Simulation summary

Formula; Space group; System; Theory; E_strain [meV atom⁻¹]; Mean biaxial stress (tension positive) [GPa]
Cu6Hf2TaAs6; P-31m; -3% biaxial strain in the (11-20) plane; PET-OMAD-S (machine-learned potential); 15.44; -5.418
AgMoPd₄; Pmmm, No. 47; biaxially strained by +1.2% in the (010) plane; EAM (force field); 1.225; 1.037